{"formula": "monoclinic yttrium scandium gallium nitride (YSc₄GaN₆)", "sg": "P2/m", "case": "ε = +4.5% along [100], all other strain components zero", "xc": "DFT (r2SCAN)", "mean NN distance [angstrom]": 2.245, "shortest N nearest-neighbour distance [angstrom]": 2.212, "maximum first-shell N–neighbour separation r_max [angstrom]": 2.469}
{"formula": "hexagonal Zr-Pt-Ga-Al compound Zr₂Pt₂GaAl", "sg": "P6̄m2", "case": "+6.75% shear, axes [11̄00] and [0001]", "xc": "DFT (r2SCAN)", "mean NN distance [angstrom]": 2.683, "maximum first-shell Zr–neighbour separation r_max [angstrom]": 3.073}
{"formula": "rhombohedral Cs₃MoO₃H₃", "sg": "R3", "case": "ε = +2% along [11̄00], all other strain components zero", "xc": "hybrid DFT (HSE06)", "mean NN distance [angstrom]": 2.167, "shortest Cs nearest-neighbour distance [angstrom]": 2.918, "maximum first-shell Cs–neighbour separation r_max [angstrom]": 3.286}
{"formula": "tetragonal Nb-Al-W compound Nb₂AlW₁₂", "sg": "I4/m", "case": "+3% shear, axes [110] and [001]", "xc": "DFT (r2SCAN)", "mean NN distance [angstrom]": 2.703, "shortest Nb nearest-neighbour distance [angstrom]": 2.725, "maximum first-shell Nb–neighbour separation r_max [angstrom]": 3.235}
{"formula": "monoclinic gold zinc indium selenide (AuZnInSe₃)", "sg": "Cm", "case": "in the unit cell of AgZnInSe₃", "xc": "DFT (PBEsol)", "mean NN distance [angstrom]": 2.491, "mean bond length between the Au site and its 4 nearest neighbours [angstrom]": 2.579}
{"formula": "monoclinic thallium zinc iodide (TlZn₂I₅)", "sg": "C2", "case": "in the unit cell of CsZn₂I₅", "xc": "hybrid DFT (HSE06)", "mean NN distance [angstrom]": 2.696, "mean bond length between the Tl site and its 14 nearest neighbours [angstrom]": 4.509}
{"formula": "tetragonal Ti-Fe-Rh compound Ti₄FeRh", "sg": "P4/mmm", "case": "ε = -1.5% along [110], all other strain components zero", "xc": "DFT (r2SCAN)", "mean NN distance [angstrom]": 2.594, "shortest Rh nearest-neighbour distance [angstrom]": 2.638, "maximum first-shell Rh–neighbour separation r_max [angstrom]": 2.664}
{"formula": "monoclinic potassium silver gold selenide (K₂AgAuSe₂)", "sg": "C2/m", "case": "in the unit cell of K₂AgAuS₂", "xc": "DFT (r2SCAN)", "mean NN distance [angstrom]": 2.710, "mean bond length between the Se site and its 2 nearest neighbours [angstrom]": 2.455}
{"formula": "rhombohedral Ta-Nb-Co compound Ta₃Nb₄Co₆", "sg": "R3̄m", "case": "+1.5% biaxial strain in (0001), no Poisson relaxation", "xc": "DFT (r2SCAN)", "mean NN distance [angstrom]": 2.547, "shortest Co nearest-neighbour distance [angstrom]": 2.452, "maximum first-shell Co–neighbour separation r_max [angstrom]": 3.041}
{"formula": "HfTi3Mo2Ge4", "sg": "Amm2", "case": "on the lattice of HfZr3Mo2Ge4", "xc": "DFT (r2SCAN)", "mean NN distance [angstrom]": 2.628, "mean bond length between the Ti site and its 6 nearest neighbours [angstrom]": 2.767}
{"formula": "orthorhombic Ag₂HgGeSe₄", "sg": "Pmn2₁", "case": "in the unit cell of Ag₂HgSnSe₄", "xc": "DFT (r2SCAN)", "mean NN distance [angstrom]": 2.513, "mean bond length between the Ge site and its 4 nearest neighbours [angstrom]": 2.413}
{"formula": "trigonal Ta₂Sn₂S₇Se", "sg": "P3m1", "case": "+4.5% shear, axes [112̄0] and [11̄00]", "xc": "r2SCAN+rVV10", "mean NN distance [angstrom]": 2.508, "shortest Ta nearest-neighbour distance [angstrom]": 2.477, "maximum first-shell Ta–neighbour separation r_max [angstrom]": 2.624}
{"formula": "Ti2GaC", "sg": "R3m", "case": "+2% uniaxial strain along [1-100], other dimensions held", "xc": "DFT (r2SCAN)", "mean NN distance [angstrom]": 2.291, "shortest Ti nearest-neighbour distance [angstrom]": 2.096, "maximum first-shell Ti–neighbour separation r_max [angstrom]": 2.147}
{"formula": "cobalt(II) iodide (CoI₂)", "case": "isolated sheet, in the unit cell of CdI₂", "xc": "DFT (r2SCAN)", "mean NN distance [angstrom]": 2.877, "vertical distance between the top and bottom atoms [angstrom]": 2.934, "mean bond length between the Co site and its 6 nearest neighbours [angstrom]": 2.877}
{"formula": "FeMg6Ge2", "sg": "P-62m", "case": "-4.5% biaxial strain in the (11-20) plane, other dimensions held", "xc": "DFT (r2SCAN)", "mean NN distance [angstrom]": 2.710, "shortest Mg nearest-neighbour distance [angstrom]": 2.624, "maximum first-shell Mg–neighbour separation r_max [angstrom]": 3.130}
{"formula": "Pb4Cu4TeSSe4", "sg": "P-1", "case": "+2.4% biaxial strain in the (100) plane, other dimensions held", "xc": "DFT (r2SCAN)", "mean NN distance [angstrom]": 2.591, "shortest Te nearest-neighbour distance [angstrom]": 2.717, "maximum first-shell Te–neighbour separation r_max [angstrom]": 2.717}
{"formula": "orthorhombic platinum copper fluoride (PtCuF₄)", "sg": "Immm", "case": "ε = +3% along [100], all other strain components zero", "xc": "DFT (r2SCAN)", "mean NN distance [angstrom]": 1.944, "shortest Pt nearest-neighbour distance [angstrom]": 1.978, "maximum first-shell Pt–neighbour separation r_max [angstrom]": 1.996}
{"formula": "rhombohedral C₄Cl₃CoO₄Si", "sg": "R3", "case": "ε = +1.5% along [112̄0], all other strain components zero", "xc": "HSE06+D3", "mean NN distance [angstrom]": 1.469, "shortest O nearest-neighbour distance [angstrom]": 1.136, "maximum first-shell O–neighbour separation r_max [angstrom]": 1.142}
{"formula": "Fe5Co5PtNi", "sg": "Imm2", "case": "+1% biaxial strain in the (001) plane, other dimensions held", "xc": "DFT (PBEsol)", "mean NN distance [angstrom]": 2.428, "shortest Pt nearest-neighbour distance [angstrom]": 2.567, "maximum first-shell Pt–neighbour separation r_max [angstrom]": 3.001}
{"formula": "tetragonal Fe-Co-Pd-Ni compound Fe₃CoPd₂Ni₆", "sg": "P4mm", "case": "+1.5% biaxial strain in (110), no Poisson relaxation", "xc": "DFT (r2SCAN)", "mean NN distance [angstrom]": 2.516, "shortest Pd nearest-neighbour distance [angstrom]": 2.565, "maximum first-shell Pd–neighbour separation r_max [angstrom]": 2.705}
{"formula": "orthorhombic magnesium zinc oxide (MgZn₃O₄)", "sg": "Pmc2₁", "case": "+4.5% shear, axes [010] and [001]", "xc": "DFT (r2SCAN)", "mean NN distance [angstrom]": 1.969, "shortest O nearest-neighbour distance [angstrom]": 1.955, "maximum first-shell O–neighbour separation r_max [angstrom]": 1.990}
{"formula": "tetragonal Mo-Rh compound MoRh", "sg": "P4/mmm", "case": "-2.4% biaxial strain in (001), no Poisson relaxation", "xc": "DFT (r2SCAN)", "mean NN distance [angstrom]": 2.662, "shortest Rh nearest-neighbour distance [angstrom]": 2.662, "maximum first-shell Rh–neighbour separation r_max [angstrom]": 2.708}
{"formula": "Sr2HfTiO6", "sg": "I4/m", "case": "+1.5% shear strain between [001] and [110]", "xc": "hybrid DFT (HSE06)", "mean NN distance [angstrom]": 2.093, "shortest Sr nearest-neighbour distance [angstrom]": 2.581, "maximum first-shell Sr–neighbour separation r_max [angstrom]": 3.118}
{"formula": "2H-tantalum diselenide", "case": "ε = -3% along [112̄0], all other strain components zero", "xc": "r2SCAN+D3(BJ)", "mean NN distance [angstrom]": 2.572, "shortest Se nearest-neighbour distance [angstrom]": 2.572, "maximum first-shell Se–neighbour separation r_max [angstrom]": 2.592}
{"formula": "orthorhombic zirconium nitride (Zr₄N₃)", "sg": "Cmmm", "case": "in the unit cell of Ti₄N₃", "xc": "DFT (r2SCAN)", "mean NN distance [angstrom]": 2.110, "Zr-site bond distance averaged over the first neighbor shell [angstrom]": 2.114}
{"formula": "brookite titanium dioxide", "case": "+1.12% shear, axes [001] and [010]", "xc": "DFT (r2SCAN)", "mean NN distance [angstrom]": 1.890, "shortest Ti nearest-neighbour distance [angstrom]": 1.872, "maximum first-shell Ti–neighbour separation r_max [angstrom]": 2.069}
{"formula": "orthorhombic Zr-Ta-Ti-Sn compound ZrTa₂Ti₃Sn₃", "sg": "Amm2", "case": "in the unit cell of Hf₂ZrTi₃Sn₃", "xc": "DFT (r2SCAN)", "mean NN distance [angstrom]": 2.809, "mean bond length between the Ta site and its 11 nearest neighbours [angstrom]": 3.111}
{"formula": "ZrSi2-type hafnium digermanide", "case": "ε = +2% along [001], all other strain components zero", "xc": "DFT (r2SCAN)", "mean NN distance [angstrom]": 2.692, "shortest Hf nearest-neighbour distance [angstrom]": 2.778, "maximum first-shell Hf–neighbour separation r_max [angstrom]": 3.125}
{"formula": "cubic Dy-Ag-Cu compound DyAgCu₄", "sg": "F4̄3m", "case": "+2% biaxial strain in (111), no Poisson relaxation", "xc": "DFT (PBEsol)", "mean NN distance [angstrom]": 2.631, "shortest Ag nearest-neighbour distance [angstrom]": 2.910, "maximum first-shell Ag–neighbour separation r_max [angstrom]": 3.095}
{"formula": "potassium oxide (K₂O)", "case": "isolated sheet, in the unit cell of Tl₂O", "xc": "DFT (r2SCAN)", "mean NN distance [angstrom]": 2.470, "vertical distance between the top and bottom atoms [angstrom]": 2.803, "mean bond length between the K site and its 3 nearest neighbours [angstrom]": 2.470}
{"formula": "1T-NbTe2", "sg": "P-3m1", "case": "-2.4% uniaxial strain along [11-20], other dimensions held", "xc": "r2SCAN+D3(BJ)", "mean NN distance [angstrom]": 2.783, "shortest Nb nearest-neighbour distance [angstrom]": 2.783, "maximum first-shell Nb–neighbour separation r_max [angstrom]": 2.797}
{"formula": "cubic hafnium ruthenium iron germanide (HfRuFeGe)", "sg": "F4̄3m", "case": "in the unit cell of TiRuFeGe", "xc": "DFT (r2SCAN)", "mean NN distance [angstrom]": 2.560, "mean bond length between the Hf site and its 8 nearest neighbours [angstrom]": 2.560}